DFT results

atomic Ru adsorbed on Al-terminated RuAl(100) precovered with 7.4 Al per nm², periodic surface cell of 1.07 square nanometres by rev-vdW-DF2 → d(Ru_ads–Al_surf), shortest 2.38 Å